Calculated properties

We ran B2GP-PLYP-D3(BJ)//ωB97X-D3(BJ) on the gas-phase dissociative ionization e⁻ + TiF4(thf) → TiF3(thf)⁺ + F + 2 e⁻ (thf: tetrahydrofuran) (remark: not checked against measurements) and found that its minimum energy thermochemically required for the reaction at 0 K is 12.00 eV. When Cu dissolved in hexagonal Re in P6₃/mmc is calculated with RPBE on r²SCAN geometries (remark: the same calculation in r2SCAN missed its lab check on differences between solutes), the equilibrium activation energy for diffusion by the vacancy mechanism, relative to its most stable site is 4.70 eV. When an ordered monolayer of the phosphonic acid C4H11O3P (R-PO(OH)2 → RPO3H* + H*, R = butyl, H* on a surface anion) on bare monoclinic HfO2(-111) is calculated with r²SCAN+rVV10 on rev-vdW-DF2 geometries (remark: not checked against measurements; a small difference, which magnifies errors; at one density or more, a proton has passed between the heads, so the equation gives their average form; at one density or more, protons moved, so the layer isn't quite the equation's product), the reaction energy ΔEr per molecule inserted into the monolayer (from 2.29 to 4.58 molecules/nm², negative if downhill) is -2.3 eV. We ran transition-state theory with Eckart tunneling on PW6B95-D3(BJ)//ωB97X-D3(BJ) on the gas-phase reaction Si(CH3)3(NHSi(CH3)3) + Si(NH2)4 → Si(CH3)3(NHSi(NH2)3) + Si(CH3)3(NH2) (second reactant: a molecular model of an amino group; surface modeled: silicon nitride) (remark: not checked against measurements) and found that its log₁₀[k∞(100 °C)/(cm³ molec⁻¹ s⁻¹)] is -38.9, its log₁₀[k∞(200 °C)/(cm³ molec⁻¹ s⁻¹)] is -34.2, its log₁₀[k∞(300 °C)/(cm³ molec⁻¹ s⁻¹)] is -31.1 and its log₁₀[k∞(400 °C)/(cm³ molec⁻¹ s⁻¹)] is -28.9. We ran scalar-relativistic CCSD(T) on an isolated neutral Ti–Rb atom pair (lowest electronic state found, head-on collision, by centre-of-mass energy) (remark: not checked against measurements) and found that its minimum approach distance at an energy of 10 eV is 1.689 angstrom, its minimum approach distance at an energy of 30 eV is 1.389 angstrom, its minimum approach distance at an energy of 100 eV is 1.071 angstrom, its minimum approach distance at an energy of 300 eV is 0.814 angstrom and its minimum approach distance at an energy of 1000 eV is 0.560 angstrom. When an ordered monolayer of the aminosilane C12H29NSi (O-H* + R-SiMe2(NMe2) → O-SiMe2R* + HNMe2, R = octyl) on hydroxylated α-Al2O3(0001), with 15.3 bridging OH per nm² (3.41 molecules per nm², 2 per cell) is calculated with rev-vdW-DF2 (remark: this kind of calculation missed its lab check), the film thickness from the topmost atom of the uncoated substrate to the topmost atom of the monolayer, ignoring hydrogen is 11.1 angstrom. When Ni in an interstitial position (Niᵢ) in GaN (charge +2, spin 1, about C3v symmetry, nucleus: Ga with 4 N at 1.93 to 2.01 Å, 4.07 Å from the atom with the most spin, mean of 3 alike) is calculated with HSE06 (remark: the isotropic part lacks core polarization), the gallium-69 contact hyperfine constant is 30.4 MHz and the b(⁶⁹Ga) (axial hf term, A∥ = a + 2b) is 4.02 MHz. We ran B2GP-PLYP-D3(BJ)//ωB97X-D3(BJ) on the gas-phase dissociative electron attachment e⁻ + MoO(NMe2) → Mo(NMe2)⁻ + O (remark: not checked against measurements; spin-contaminated) and found that its minimum energy thermochemically required for the reaction at 0 K is 6.39 eV. When gaseous Rh(iPr-amd)(CO)2 (name: dicarbonyl(N,N'-diisopropylacetamidinato)rhodium) is calculated with ωB97M-V//ωB97X-D3(BJ), the N 2p character of the orbital vacated on vertical ionization is 73 %, the Rh 4d character of the orbital vacated on vertical ionization is 12 %, the C 2p character of the orbital vacated on vertical ionization is 8 % and the r_rms of the orbital vacated on vertical ionisation is 1.9 angstrom. When the product complex of the gas-phase reaction HfCp2Cl2 + Si(OH)(NH2)3 → Hf(OSi(NH2)3)CpCl2 + CpH (singlet; second reactant: a molecular model of a silanol on nitride; surface modeled: silicon nitride) is calculated with ωB97M-V//ωB97X-D3(BJ) (remark: not checked against measurements), the enthalpy change from the free reactants at 298 K is -51.1 kJ mol⁻¹. We ran r²SCAN+rVV10 on HBr-covered rutile TiO₂(110) (3.5 HBr/nm², initially bare) (1.15 nm² cell) (remark: sensitive to the slab's thickness) and found that its initial-state mean Bader charge of the surface titanium atoms that go on to bond 1 added Br is 2.33 e, its avg. Bader partial charge, surface Ti carrying 1 added Br, after modification is 2.29 e, its avg. Ti-O back bond length, surface before modification, intact bonds, surface Ti with 1 added Br is 1.911 angstrom and its mean Ti–O back-bond length after modification, intact back bonds of surface Ti bonded to 1 added Br is 1.981 angstrom. We ran r²SCAN on S substituting for Al at the coincidence interface of Al-terminated θ-CuAl2(001) with O-terminated α-quartz SiO2(0001) (substituting on the most open Al site, one solute atom per 1.08 nm², matched at 3:5 surface cells, rotated by 15°, SiO2 strained by 3.5% and -0.4%) (remark: not checked against measurements; an idealized interface, with no sites tried inside the SiO2; the partner has distorted; the solute relaxes over 1 Å off that site) and found that its energy of the segregated solute minus that of the solute on a substitutional site in bulk CuAl₂ is -0.55 eV. When the N-for-O substitution in amorphous Ga-Zn oxide with 1 Ga to every 5 Zn (at an O site originally bonded to Ga at 1.80 Å, Ga at 1.82 Å, Zn at 1.96 Å) is calculated with HSE06 (remark: a learned potential made the glass; not checked against measurements, and a related check on crystals missed; one site in one model; includes a lasting rearrangement of the glass), the transition level ε(+/-) measured from the VBM is 1.40 eV. When rhombohedral Ir₃MgSi₇ in R3̄c (r2SCAN structure) is calculated with r²SCAN, the ballistic conductance per unit area across the (0001) plane is 0.270 ×10¹⁵ S/m², the ballistic conductance per unit area across the (101̄0) plane is 0.282 ×10¹⁵ S/m², the ballistic conductance per unit area across the (112̄0) plane is 0.281 ×10¹⁵ S/m² and the ballistic conductance per unit area across the (101̄1) plane is 0.286 ×10¹⁵ S/m². We ran rev-vdW-DF2//r²SCAN+rVV10 on the ligand transfer F* + AlCl(CH3)2 → CH3* + AlFCl(CH3), which hands CH3 to a top Al atom (originally bonded to 4 F and 2 O) on amorphous AlOF (1.39 nm² cell) (remark: not checked against measurements; one site of one small amorphous model; the starting site has a lower form) and found that its ΔE (separated reactants → separated products) is 0.36 eV, its reaction energy before product desorption, relative to the separated reactants is -1.51 eV and its energy change on desorption of the gaseous product is 1.86 eV. When [As(C₂O₄)(OH)₄]- in aqueous media (octahedral, singlet, ligand bound by 2 carboxyl O; ligand, in any protonation state: oxalate) is calculated with ωB97M-V/SMD//B3LYP-D4 with no outer waters, the HOMO energy is -10.352 eV, the LUMO energy (may be a diffuse state) is 0.595 eV, the ΔE_solv (continuum model) is -265.9 kJ mol⁻¹ and the dipole moment about the center of mass is 10.51 D. When a missing Al atom (V_Al) in tetragonal Al₃Os₂ in I4/mmm (the 4e Al site) is calculated with r²SCAN + dilute-defect thermodynamics (remark: not checked against measurements), the effective defect formation energy in the stoichiometric compound at low temperature is 2.55 eV. When a Si atom (bonded to 3 H and N; one of 3 alike) of intact adsorbed trisilylamine on dried a-SiO₂ with strained, exposed Si atoms and 1.4 free OH groups per nm² (coverage 0.69 per nm²) is calculated with r²SCAN ΔSCF on r²SCAN+rVV10 geometries (remark: its lab check passed, but had no case like this; one small patch, and a learned potential made the glass; the surface is metastable, as it has a lower form; at best metastable, as a reacted form is lower), the EB(Si 2p3/2) (adsorbate-free surface E_vac = 0, calibrated to one experimental line) is 107.79 eV, the EB(Si 2p3/2) − EB(substrate Si 2p3/2) is -1.02 eV, the initial-state component of the Si 2p3/2 binding energy shift with respect to the substrate line is -0.70 eV and the core-hole screening contribution to the Si 2p3/2 BE shift relative to the substrate signal is -0.32 eV. When the aqueous equilibrium [Pd(NH3)3(H2O)]²⁺ ⇌ [Pd(NH3)3(OH)]⁺ + H⁺ is calculated with r²SCAN-D4/SMD//B3LYP-D4 with 12 explicit outer waters (remark: the same calculation in ωB97M-V/SMD missed its lab check; the method's mean absolute error on like measurements is 2.6 log units), the pK_a at 25 °C is 4.4. When a Cl atom (in Cl3Si; bonded to Si, and to Ir of the surface) of reacted SiCl4 (split into Cl3Si (on Ir and O) and Cl (on Ir)) on Ir(111), with a quarter layer of O in fcc hollows (2×2) (coverage 0.98 per nm²) is calculated with PBEsol ΔSCF on r²SCAN+rVV10 geometries (remark: not checked against measurements; other products may be lower), the Cl 2p3/2 XPS chemical shift referenced to Cl bonded to Si in the free SiCl₄ molecule after addition of the adsorbate-free surface's work function is -1.59 eV. We ran a collision-limit estimate on CCSD(T)//PBE0-D3(BJ) on the gas-phase reaction PtCl3 → PtCl2 + Cl (remark: not checked against measurements; spin-orbit coupling is treated only roughly; the program warned about an electronic state) and found that its log₁₀ of the upper-bound high-pressure-limit rate coefficient in s⁻¹ at 200 °C is -4.2, its log₁₀ of the upper-bound high-pressure-limit rate coefficient in s⁻¹ at 300 °C is -0.8 and its log₁₀ of the upper-bound high-pressure-limit rate coefficient in s⁻¹ at 400 °C is 1.5. When an In atom (bonded to 6 O; 3.82 Å from the defect) at interstitial H (charge -1; as H on metal; nearest metals In at 1.8 Å, In at 1.8 Å, In at 3.2 Å, In at 3.3 Å and In at 3.5 Å) in In-Ga-Zn oxide (amorphous, 10:1:1 metal atomic ratio) is calculated with LAK on r²SCAN geometries (remark: such values missed their lab check, which had only other elements; a learned potential made the glass; usually not the lowest form at this charge; includes a lasting rearrangement of the glass), the ¹¹⁵In nuclear quadrupole coupling constant (C_Q) is -275 MHz. We ran HSE06 on tetragonal (P42/nmc) Hf₀.₅Zr₀.₅O₂ doped with Al on 6.25% of the cation sites, with compensating vacancies on 1.56% and uncompensated vacancies on 3.12% of the O sites (stress-free, one quasi-random Hf15Zr15Al2O61 cell) (remark: not checked against measurements) and found that its calculated bandgap energy (counting any defect levels) is 2.1 eV. We ran r²SCAN on a Zn atom (bonded to 4 O; 3.86 Å from the defect) at an O vacancy (charge 0; the missing O was bonded to 1 In and 2 Ga; nearest metals Ga at 1.5 Å, Ga at 1.6 Å, In at 2.3 Å, Zn at 3.1 Å and Ga at 3.4 Å) in In-Ga-Zn oxide (amorphous, 1:1:2 metal atomic ratio) (remark: not checked against measurements; a learned potential made the glass; with the core hole its sign may differ) and found that its Zn 1s binding energy shift in the initial-state approximation, relative to the Zn mean in the pristine film is 0.04 eV and its initial-state contribution to the Zn 1s binding energy shift, referenced to the same atom with no defect present is 0.01 eV. When As on C's site next to N on C's site in C in Fd-3m (in its lowest form at each charge) is calculated with DD-r²SCAN (remark: the pair may not be bound), the relaxation volume (charge state +2, electron reservoir at the VBM) is 10.7 Å3, the relaxation volume in charge state +2 with the Fermi level at the conduction band minimum is 12.4 Å3, the change in formation energy per unit tensile biaxial strain in the (001) plane for charge state +2 with the Fermi level at the valence band maximum is -560 meV/%, the strain derivative of the defect formation energy for uniaxial stress along [110] (tensile strain positive), charge state +2, EF at the VBM, minimum over defect orientations is -288 meV/% and the maximum strain derivative of the defect formation energy over orientations, uniaxial tension along [110], charge state +2, Fermi level at the VBM is -266 meV/%. When the reaction Ru(EtCp)2 → Ru(EtCp)* + EtCp* (Ru(EtCp)2 = bis(ethylcyclopentadienyl)ruthenium) at a full inhibitor layer of butylphosphonic acid (bound by BuPO3H2 → PC4H10O3* + ½ H2; 5.4 per nm²) on bare W(110) surface (1.48 nm² cell) is calculated with optB88-vdW//r²SCAN+rVV10 (remark: not checked against measurements; a surface atom is drawn up, over an unknown barrier; from a constrained structure, not a true saddle; its electronic state is in doubt), the energy of the transition state with respect to the separated reactants is 8.64 eV, the ΔE‡ (from the adsorbed state) is 9.39 eV and the shift of the transition-state energy by the inhibitor, inhibited less uninhibited surface, each at its best site is 11.40 eV. When Ge incorporated on the N sublattice (Ge_N) in β-Si₃N₄ (charge -1, on the N site with 3 Si at 1.73 to 1.74 Å, atom: Ge with 3 Si at 2.16 to 2.21 Å, part of the defect) is calculated with r²SCAN ΔSCF (remark: such values missed their lab check), the Ge 2p binding energy minus that of germanium substituting for silicon in charge state 0 is -4.39 eV, the initial-state component of the Ge 2p XPS chemical shift, referenced to germanium substituting for silicon in the 0 charge state is -3.52 eV and the Ge 2p XPS shift due to final-state effects (referenced to germanium substituting for silicon in the 0 charge state) is -0.87 eV. We ran PBE0-D3(BJ)//ωB97X-D3(BJ) on the formation of ScCl₂ and CH₃Cl from ScCl₃ and CH₃ via gas-phase abstraction (remark: the same calculation in ωB97M-V missed its lab check on activation energies; the saddle lies below the separated products) and found that its enthalpic barrier at 298 K from infinitely separated reactants along the doublet reaction path is 74.0 kJ mol⁻¹. We ran r²SCAN + a Boltzmann size-effect model on LiPd in P-6m2 ((11-20) top surface, current in that plane and perpendicular to [0001], single crystal with fully diffuse surfaces) (remark: not checked against measurements; its bulk resistivity comes from a calculation that missed its lab check) and found that its resistivity at 295 K for a film thickness of 5 nm is 15.7 micro-ohm cm, its resistivity at 295 K for a film thickness of 10 nm is 9.03 micro-ohm cm and its resistivity at 295 K for a film thickness of 20 nm is 5.56 micro-ohm cm. When the bimolecular surface reaction of Al(CH₃)₃ and MoOCl₄ adsorbates to Al(CH₃)₃Cl and MoOCl₃ adsorbates on the (321) face of molybdenum is calculated with optB88-vdW//rev-vdW-DF2 (remark: this method puts whole depositions too far uphill), the energy change of the surface reaction, each species adsorbed on its own is -0.30 eV. We ran DD-PBE0 on HSE06 geometries on a complex of a native O interstitial and H in an interstitial position (Oᵢ–Hᵢ) in monoclinic ZrO₂ in P2₁/c (charge 0, spin 1/2, about C1 symmetry, nucleus: H with 1 O at 0.97 Å and 1 Zr at 2.54 Å, part of the defect, 2.31 Å from the atom with the most spin) (remark: this charge is never the stable one) and found that its ¹H isotropic hyperfine coupling constant is -17.6 MHz, its electron–nuclear dipolar coupling A_dip of ¹H (A∥ = A_iso + 2A_dip) is 13.7 MHz and its integrated spin magnetization in the atom's Voronoi volume is 0.003 electrons. When an isolated neutral Mg–Rb atom pair (lowest electronic state found, spin-unrestricted) is calculated with scalar-relativistic r²SCAN, the number of spin-up minus spin-down electrons with the atoms 3 Å apart is 1, the number of spin-up minus spin-down electrons with the atoms 3.25 Å apart is 1 and the number of spin-up minus spin-down electrons with the atoms 3.5 Å apart is 1.